At the PBEsol level, a neutral Pd-on-Zn antisite in TiPdZnAl (space group F-43m) (32-atom cell, from the pure elements) shows a formation energy of -1.3 eV.
According to PBEsol, Ga2Al3P3Sb2(010) (space group No. 44) (10.1 Å thin film) has an electron affinity of 4.5 eV.
According to PBEsol, Sn2AsTe(11-20) (space group No. 166) (4.2 Å thin film) has a surface energy of 0.3 J/m².
According to HSE06, Pd3Cu2In(010) (space group No. 65) (12.3 Å thin film) has a work function of 4.4 eV.
At the MACE-MPA-0 (machine-learned potential) level, nickel on the zinc site in Zn2Al7 (space group No. 162) (substitution level 1/6) shows a substitution energy of -0.7 eV.
At the HSE06 level, a neutral vacancy on the phosphorus sublattice in K3BP2 (space group No. 15) (24-atom supercell, elemental reference states) shows a formation energy of 3.7 eV.
According to r²SCAN, CsBrF6 (space group No. 148) (remark: doubtful) has an electron effective mass of 3.28 electron masses.
According to PBEsol, ZrTa4C5(001) (space group No. 139) (11.2 Å thin film) has a surface energy of 1.9 J/m².